[MACE-MPA-0 (machine-learned potential)] (10-10) CuO surface (P6_3mc, #186), 5.4 Å slab: surface energy σ = 0.41 J/m^2
[GGA-PBEsol] (110) Nb3Mo4 surface (C2/m, #12), 4.4 Å slab: surface energy σ = 3.07 J/m^2
[PW91] TaWMo2 (Fm-3m), (110) surface, 6.8 Å film (remark: doubtful: it includes the strain energy of another functional's geometry): surface energy σ = 3.07 J/m^2
[PET-MAD-S 1.6 (machine-learned potential)] (11-20) CaCuP surface (P6_3/mmc, #194), 8.1 Å slab: surface energy σ = 1.26 J/m^2
[GGA-PBE] (0001) hexagonal NbSi2 surface, 6.6 Å slab: surface energy σ = 2.26 J/m^2
[PET-OMAD-S (machine-learned potential)] (311) face-centered cubic Al surface, 3.6 Å slab: surface energy σ = 1.17 J/m^2; vs experimental value: Al (fcc, Fm-3m): mean surface energy = 1.169 J/m² (polycrystal, ultrasonic measurement)
[RPBE] (111) Cu3Au-type ZnPt3 surface, 9.1 Å slab (remark: doubtful: it includes the strain energy of another functional's geometry): surface energy σ = 1.15 J/m^2
[GGA-PBEsol] CaPd2As2 (I4/mmm), (100) surface, 8.6 Å film: surface energy σ = 0.93 J/m^2
[WC] (11-20) SnSi4C3Ge2 surface (R3m, #160), 5.3 Å slab (remark: doubtful: it includes the strain energy of another functional's geometry): surface energy σ = 0.98 J/m^2
[r²SCAN] (010) InGa5P6 surface (Cm, #8), 5.8 Å slab (remark: doubtful: it includes the strain energy of another functional's geometry): surface energy σ = 0.92 J/m^2
[PET-MAD-S 1.6 (machine-learned potential)] zinc-blende CdSe (F-43m), (110) surface, 6.5 Å film: surface energy σ = 0.40 J/m^2
[DFT-LDA] (100) Te8Se surface (C2, #5), 3.7 Å slab (remark: doubtful: it includes the strain energy of another functional's geometry): surface energy σ = 0.26 J/m^2